Computed values

## intermetallic TaW7 [P4/mmm]
r2SCAN results
formation energy: -0.06 eV per atom

## Bi2O3 [P-421c]
r2SCANh results
formation energy: -1.24 eV per atom
expt.: Bi2O3 (P21/c): formation enthalpy = -137.1 kcal/mol (291 K)